Computed values

With r2SCAN-D4//ωB97X-D3(BJ), we obtain for the gas-phase dissociative electron attachment e⁻ + SiCl3(NEtMe) → SiCl3 + NEtMe⁻ (remark: not checked against measurements) a thermodynamic threshold energy at 0 K of 3.25 eV.
Calculations on the gas-phase dissociative ionization e⁻ + MoCpMe(CO) → MoCp(CO) + CH3⁺ + 2 e⁻ with B2GP-PLYP-D3(BJ)//ωB97X-D3(BJ) (remark: not checked against measurements; a ground state's spin is unsure; spin-contaminated) yield a thermodynamic threshold energy at 0 K of 12.08 eV.
Calculations on the gas-phase ion-pair dissociation e⁻ + CF₂=CH → CF₂C⁺ + H⁻ + e⁻ (parent molecule: 2,2-difluorovinyl radical) with B2GP-PLYP-D3(BJ)//ωB97X-D3(BJ) (remark: not checked against measurements) yield a thermodynamic threshold energy at 0 K of 14.63 eV.
With CCSD(T)//ωB97X-D3(BJ), we obtain for the electron-induced dipolar dissociation of gaseous AlCl(NH₂) into Cl⁻ and Al(NH₂)⁺ (remark: not checked against measurements) a thermodynamic threshold energy at 0 K of 8.22 eV.
Calculations on the gas-phase ion-pair formation e⁻ + InMe3(NH3) → InMe2(NH3)⁺ + CH3⁻ + e⁻ with PBE0-D3(BJ)//ωB97X-D3(BJ) (remark: not checked against measurements) yield a thermodynamic threshold energy at 0 K of 7.81 eV.
Calculations on the gas-phase dissociative ionization e⁻ + OEt → HCHO + CH3⁺ + 2 e⁻ (parent molecule: ethoxyl radical) with PBE0-D3(BJ)//ωB97X-D3(BJ) (remark: not checked against measurements; a structure keeps a stray imaginary mode) yield a thermodynamic threshold energy at 0 K of 10.75 eV.
Calculations on the gas-phase dissociative electron attachment e⁻ + SnH → Sn + H⁻ with PBE0-D3(BJ)//ωB97X-D3(BJ) (remark: not checked against measurements; an atom's spin-orbit lowering may be too small) yield a thermodynamic threshold energy at 0 K of 1.88 eV.
Calculations on the gas-phase dissociative electron attachment e⁻ + MoMeCl3 → MoMeCl2 + Cl⁻ with CCSD(T)//ωB97X-D3(BJ) (remark: not checked against measurements) yield a thermodynamic threshold energy at 0 K of 0.20 eV.
Calculations on gas-phase negative ion formation via e⁻ + TaO(NH₂) → Ta(NH₂)⁻ + O with ωB97M-V//ωB97X-D3(BJ) (remark: not checked against measurements; spin-contaminated) yield a thermodynamic threshold energy at 0 K of 7.70 eV.
Calculations on the gas-phase dissociative ionization e⁻ + SiFI2 → SiFI⁺ + I + 2 e⁻ with PBE0-D3(BJ)//ωB97X-D3(BJ) (remark: not checked against measurements) yield a thermodynamic threshold energy at 0 K of 10.94 eV.
With r2SCAN-D4//ωB97X-D3(BJ), we obtain for the gas-phase dissociative ionization e⁻ + n-C6H14 → CH3CH2CHCH2CH2CH3 + H⁺ + 2 e⁻ (parent molecule: hexane) a thermodynamic threshold energy at 0 K of 17.53 eV.
With ωB97M-V//ωB97X-D3(BJ), we obtain for the gas-phase ion-pair formation e⁻ + HfPh(OMe)3 → HfPh(OMe)2⁺ (rearranged) + OCH3⁻ + e⁻ (remark: not checked against measurements) a thermodynamic threshold energy at 0 K of 9.50 eV.